DFT results

Formula & Space group & System & Method & Remark & Result \\
\hline
BaPtGe & #198 & - & r2SCAN + spin-orbit coupling & The undoped crystal's own electrons and holes change the coefficient by 10 μV/K or more up to 10²¹ per cm³ at 300 K, up to 10²¹ at 600 K and up to 10²¹ at 900 K, and the second set's often at heavier doping and lower temperature too. Those values hang on the overlap, and on giving electrons and holes the same relaxation time. HSE06 gives these bands no gap & electrical conductivity per relaxation time σ/τ of the undoped material at 300 K 110 ×10¹⁸ per Ω m s; electrical conductivity per relaxation time σ/τ of the undoped material at 600 K 110 ×10¹⁸ per Ω m s; electrical conductivity per relaxation time σ/τ of the undoped material at 900 K 110 ×10¹⁸ per Ω m s \\
MnRuO$_{4}$ & #109 & temperature: 300 K & r2SCAN+U & - & grain-interior phonon thermal conductivity parallel to a at 100 nm grain size 14 W/(m K); κ$_{L}$ ∥ b (within one 100 nm grain) 14 W/(m K); lattice thermal conductivity κ$_{L}$ of an individual 100 nm crystallite along the c axis 20 W/(m K) \\
AuOCl & R-3 & - & DFT (r2SCAN) & - & calculated direct band gap with SOC 1.41 eV \\
bismuth germanate (Bi$_{4}$Ge$_{3}$O$_{12}$) & #220 & hole transport & HSE06 + spin-orbit coupling & - & Seebeck coefficient at 300 K and a carrier concentration of 1e+18 cm⁻³ 644 uV/K; Seebeck coefficient at 300 K and a carrier concentration of 1e+19 cm⁻³ 446 uV/K; Seebeck coefficient at 300 K and a carrier concentration of 1e+20 cm⁻³ 252 uV/K; Seebeck coefficient at 300 K and a carrier concentration of 1e+21 cm⁻³ 86 uV/K \\